1. AlNbO4 (P21212): GGA-PBEsol harmonic mean of the directional hole effective masses 1.513 m0, arithmetic mean of the Voigt and Reuss shear moduli 103.5 GPa, VRH Young's modulus 266.8 GPa, polycrystalline Poisson's ratio ν (Hill average) 0.289, longitudinal sound velocity v_l (polycrystalline) 8.345 km s⁻¹
2. AsBr2SbSn4 (P2/m): PET-OMat-S (machine-learned potential) (remark: without LO-TO splitting) highest optical phonon frequency at Γ 137 1/cm